Simulation summary

At the hybrid DFT (HSE06) level, the Ga vacancy-3H complex in the near-interface region of Al2O3 on GaN(0001) (depth 3.4 Å in the GaN, Ga-polar (0001) face against Al2O3, interface 1) (remark: one site in one model; the defect moves or rebonds away from this site; includes a wider rearrangement of the stack; not checked against measurements) shows a binding energy (positive if bound) relative to 3 free H atoms (charge +2 before and after) of 11.00 eV, a binding energy (positive if bound) relative to 3 free H atoms (charge +1 before and after) of 13.37 eV, a binding energy (positive if bound) relative to 3 free H atoms (Fermi level at the VBM of GaN) of 9.25 eV and a binding energy (positive if bound) relative to 3 free H atoms (Fermi level at mid-gap of GaN) of 13.22 eV.